Calculated properties

With BEEF-vdW, we obtain for orthorhombic TiTa2Ge6 [C222] (under uniaxial strain of +0.8% in the [001] direction) (remark: doubtful) a ΔE vs. the undeformed cell of 0.867 meV per atom.
With PET-MAD-S 1.6 (machine-learned potential), we obtain for monoclinic Na2AgTl3S6 [C2/m] (under biaxial strain of +2.25% in the (001) plane) a ΔE vs. the undeformed cell of 6.927 meV per atom and an average of the two in-plane principal stresses (tension taken as positive) of 2.175 GPa.
With rev-vdW-DF2, we obtain for monoclinic LiCdI3 [C2/m] (under uniaxial strain of -0.8% in the [100] direction) a ΔE vs. the undeformed cell of 0.138 meV per atom and a stress along the uniaxial loading direction (positive for tension) of -0.148 GPa.
With vdW-DF-C09, we obtain for elpasolite cesium silver bismuth chloride ((001) plane strained biaxially by -2.25%, remaining dimensions unchanged) a ΔE vs. the undeformed cell of 8.251 meV per atom and an average of the two in-plane principal stresses (tension taken as positive) of -2.066 GPa.
Calculations on tetragonal Co4Ga [I4/m] (under biaxial strain of -1.2% in the (001) plane) with MACE-MPA-0 (machine-learned potential) yield a ΔE vs. the undeformed cell of 2.268 meV per atom and an average of the two in-plane principal stresses (tension taken as positive) of -2.749 GPa.
With DFT-PBEsol, we obtain for monoclinic FrAgSnCl2F4 [C2] ((001) plane strained biaxially by +1.6%, remaining dimensions unchanged) a ΔE vs. the undeformed cell of 1.594 meV per atom and an average of the two in-plane principal stresses (tension taken as positive) of 0.621 GPa.
With PET-OMat-S (machine-learned potential), we obtain for Nb5CuAl4 [P4/mmm] (+0.8% biaxial strain in the (110) plane) a ΔE vs. the undeformed cell of 0.291 meV per atom and an average of the two in-plane principal stresses (tension taken as positive) of 0.367 GPa.
With DFT-r2SCAN, we obtain for Sc3AlN4 [P2/m] (+0.75% biaxial strain in the (100) plane) a ΔE vs. the undeformed cell of 1.578 meV per atom and an average of the two in-plane principal stresses (tension taken as positive) of 3.428 GPa.
With CHGNet 0.3.0 (machine-learned potential), we obtain for trigonal NaAgCdSeS [P3m1] (under uniaxial strain of -1.5% in the [1-100] direction) a ΔE vs. the undeformed cell of -0.047 meV per atom and a stress along the uniaxial loading direction (positive for tension) of -0.079 GPa.
With PET-MAD-S 1.6 (machine-learned potential), we obtain for trigonal Ge6SSe3Te2 [P3m1] ((0001) plane strained biaxially by +3%, remaining dimensions unchanged) a ΔE vs. the undeformed cell of 14.24 meV per atom and an average of the two in-plane principal stresses (tension taken as positive) of 2.916 GPa.
Calculations on rhombohedral Mn2Ni3 [R-3m] (under biaxial strain of -2.4% in the (10-10) plane) with MEAM (force field) yield a ΔE vs. the undeformed cell of 11.64 meV per atom and an average of the two in-plane principal stresses (tension taken as positive) of -6.976 GPa.
Calculations on tetragonal bismuth oxyselenide [I4/mmm] (shear strain of +2.25% between the [001] and [100] directions) with PET-OMAD-S+D3(BJ) (machine-learned potential) yield a ΔE vs. the undeformed cell of 0.680 meV per atom and a shear component of the stress tensor of 0.554 GPa.
Calculations on rhombohedral CdBi2S4 [R-3m] (under uniaxial strain of +1.5% in the [1-100] direction) with MACE-MPA-0+D3(BJ) (machine-learned potential) yield a ΔE vs. the undeformed cell of 1.104 meV per atom and a stress along the uniaxial loading direction (positive for tension) of 0.981 GPa.
With SevenNet-l3i5+D3(BJ) (machine-learned potential), we obtain for Sc2Si4O11 [P-1] (+1.6% uniaxial strain along [100]) a ΔE vs. the undeformed cell of 1.460 meV per atom and a stress along the uniaxial loading direction (positive for tension) of 2.019 GPa.
Calculations on stannite Cu2CdGeTe4 (under biaxial strain of -1.2% in the (001) plane) with DFT-r2SCAN yield a ΔE vs. the undeformed cell of 1.736 meV per atom and an average of the two in-plane principal stresses (tension taken as positive) of -0.777 GPa.
Calculations on monoclinic C5H4N2O2 [P2_1/m] (under uniaxial strain of -3% in the [010] direction) with rVV10 yield a ΔE vs. the undeformed cell of 0.735 meV per atom and a stress along the uniaxial loading direction (positive for tension) of -0.862 GPa.
Calculations on β-molybdenum digermanide [I4/mmm] (under uniaxial strain of +1.5% in the [100] direction) with PET-OMat-S (machine-learned potential) yield a ΔE vs. the undeformed cell of 2.586 meV per atom and a stress along the uniaxial loading direction (positive for tension) of 3.517 GPa.
Calculations on monoclinic InB3P3As [Cm] ((001) plane strained biaxially by +1%, remaining dimensions unchanged) with DFT-r2SCAN yield a ΔE vs. the undeformed cell of 2.452 meV per atom and an average of the two in-plane principal stresses (tension taken as positive) of 2.651 GPa.
With r2SCAN+D3(BJ), we obtain for hexagonal BTe3O3F15 [P6_3/m] (under biaxial strain of +1.5% in the (0001) plane) a ΔE vs. the undeformed cell of 0.836 meV per atom and an average of the two in-plane principal stresses (tension taken as positive) of 0.590 GPa.
With DFT-PBEsol, we obtain for a 2D sheet of ordered W0.5Mo0.5O3 (ε_biax = +1% in plane) a ΔE vs. the undeformed cell of 2.055 meV per atom and an average in-plane stress (tensile positive) of 2.144 N/m.
With PET-MAD-S 1.6 (machine-learned potential), we obtain for monoclinic ordered Hf0.5Ti0.5SnS4 [C2/m] (under biaxial strain of +2.4% in the (001) plane) a ΔE vs. the undeformed cell of 8.486 meV per atom and an average of the two in-plane principal stresses (tension taken as positive) of 2.397 GPa.
Calculations on cubic LAO (under biaxial strain of -2% in the (001) plane) with SevenNet-0 (machine-learned potential) yield a ΔE vs. the undeformed cell of 9.812 meV per atom and an average of the two in-plane principal stresses (tension taken as positive) of -7.351 GPa.
With MACE-MPA-0 (machine-learned potential), we obtain for orthorhombic Zn2GaMg [Pmma] (under uniaxial strain of +1% in the [001] direction) a ΔE vs. the undeformed cell of 0.249 meV per atom and a stress along the uniaxial loading direction (positive for tension) of 0.465 GPa.
With DFT-r2SCAN, we obtain for rhombohedral In6GaN7 [R3] (under uniaxial strain of -2.4% in the [1-100] direction) a ΔE vs. the undeformed cell of 4.762 meV per atom and a stress along the uniaxial loading direction (positive for tension) of -4.076 GPa.